First-principles data

- tetragonal ordered Ge₀.₂₅Si₀.₇₅C (P-4m2), +3% uniaxial strain along [001], other dimensions held: PBEsol (remark: without LO-TO splitting) maximum zone-center phonon frequency (no LO-TO splitting) 866 1/cm
- rhombohedral Pd₃PtSr₂ (R-3m), -1.6% biaxial strain in the (10-10) plane: PET-MAD-S 1.6 (machine-learned potential) (remark: without LO-TO splitting) maximum zone-center phonon frequency (no LO-TO splitting) 219 1/cm